DFT results

DFT (r2SCAN) gives hcp platinum a mean Bader atomic volume of platinum of 15.4 Å³.

DFT (r2SCAN) gives Mg3Ir2Ga7 (space group C2/c) a mean Bader atomic volume of magnesium of 6.5 Å³, a mean Bader atomic volume of iridium of 27.1 Å³ and a mean Bader atomic volume of gallium of 19.4 Å³.

DFT (r2SCAN) gives Sc5AgIn4 (space group P4/mmm) a mean Bader atomic volume of scandium of 13.5 Å³, a mean Bader atomic volume of silver of 26.6 Å³ and a mean Bader atomic volume of indium of 31.2 Å³.

DFT (r2SCAN) predicts that IrAlSi (space group Pmn21) has a mean Bader atomic volume of iridium of 26.4 Å³, a mean Bader atomic volume of aluminum of 5.7 Å³ and a mean Bader atomic volume of silicon of 10.9 Å³.

r2SCAN+rVV10 gives N2S4O2 (space group P-1) a mean Bader atomic volume of nitrogen of 16.0 Å³, a mean Bader atomic volume of sulfur of 19.2 Å³ and a mean Bader atomic volume of oxygen of 17.8 Å³.

DFT (r2SCAN) gives Na5AmNbP4 (space group Cc) a mean Bader atomic volume of sodium of 10.6 Å³, a mean Bader atomic volume of americium of 24.6 Å³, a mean Bader atomic volume of niobium of 15.8 Å³ and a mean Bader atomic volume of phosphorus of 43.0 Å³.

r2SCAN+rVV10 gives Rb2ThSe3 (space group C2/m) a mean Bader atomic volume of rubidium of 28.9 Å³, a mean Bader atomic volume of thorium of 22.7 Å³ and a mean Bader atomic volume of selenium of 41.6 Å³.

DFT (r2SCAN) predicts that LaRhAs (space group P6_3/mmc) has a mean Bader atomic volume of lanthanum of 21.4 Å³, a mean Bader atomic volume of rhodium of 22.1 Å³ and a mean Bader atomic volume of arsenic of 22.6 Å³.